Calculations on the reaction [C2F3O2]* + MoCl5 → Cl* + [C2F3O2]MoCl4 at a full inhibitor layer of CF3COOH (bound by CF3COOH + NH2* → C2O2F3* + NH3; 3.4 per nm²), less one molecule per cell, on NH2/NH-terminated amorphous Si3N4 (4.3 NH2/nm², 4.3 NH/nm²) (cell footprint 1.16 nm², gas pressure set to 10 Pa) with transition-state theory on rev-vdW-DF2//r2SCAN+rVV10 (remark: not checked against measurements; its edge-sharing tetrahedra may be unusually reactive; one patch of a glass that a learned potential made; the slab has a lower form; with estimated vibrations) yield a log10 of the net rate per site in s⁻¹ at 250 °C, ignoring competing reactions of -15.0, a log10 of the net rate per site in s⁻¹ at 400 °C, ignoring competing reactions of -11.9 and a log10 of the net rate per site in s⁻¹ at 550 °C, ignoring competing reactions of -9.9.
With transition-state theory on r2SCAN+rVV10, we obtain for the reaction Hf(NMe2)4 → C8H23HfN4* + H* (by C-H scission; Hf(NMe2)4 = tetrakis(dimethylamido)hafnium) at a full inhibitor layer of trimethoxy(propyl)silane (bound by Si(nPr)(OMe)3 → SiC6H15O3* + ½ H2; 1.8 per nm²), less one molecule per cell, on clean (111) facet of Pt (cell footprint 1.67 nm², gas pressure set to 10 Pa) (remark: not checked against measurements; assumes that the H is carried off; with estimated vibrations) a log10 of the net rate per site in s⁻¹ at 150 °C, ignoring competing reactions of 2.7, a log10 of the net rate per site in s⁻¹ at 250 °C, ignoring competing reactions of 4.0 and a log10 of the net rate per site in s⁻¹ at 350 °C, ignoring competing reactions of 4.0.
With transition-state theory on r2SCAN+rVV10, we obtain for the reaction OH* + aniline → NHPh* + H2O on GaN(0001) with 3/4 ML OH and 1/4 ML H2O on the top-layer Ga atoms (cell footprint 1.05 nm², gas pressure set to 10 Pa) (remark: this method missed its lab check on sticking probabilities; other bonds change too; the polar slab has an unscreened field; the slab has a lower form) a log10 of the net rate per site in s⁻¹ at 150 °C, ignoring competing reactions of -7.1, a log10 of the net rate per site in s⁻¹ at 250 °C, ignoring competing reactions of -6.4, a log10 of the net rate per site in s⁻¹ at 350 °C, ignoring competing reactions of -5.9 and a log10 of the net rate per site in s⁻¹ at 450 °C, ignoring competing reactions of -5.5.
Calculations on the reaction CH3O3S* + H2 → MeSO3H + H* at a full inhibitor layer of methanesulfonic acid (bound by MeSO3H + OH* → CH3SO3* + H2O; 3.6 per nm²) on OH-terminated amorphous Al2O3 (7.2 OH nm⁻²) (cell footprint 1.11 nm², gas pressure set to 10 Pa) with transition-state theory on HSE06-D3(BJ)//r2SCAN+rVV10 (remark: r2SCAN+rVV10 missed its lab check on layers' densities and losses; a lower path may exist; one patch of a glass that a learned potential made; the loss may only thin the layer; the reference surface relaxed to a lower form; the slab has a lower form) yield a log10 of the net rate per site in s⁻¹ at 150 °C, ignoring competing reactions of -25.4, a log10 of the net rate per site in s⁻¹ at 250 °C, ignoring competing reactions of -19.1, a log10 of the net rate per site in s⁻¹ at 350 °C, ignoring competing reactions of -15.0 and a log10 of the net rate per site in s⁻¹ at 450 °C, ignoring competing reactions of -12.3.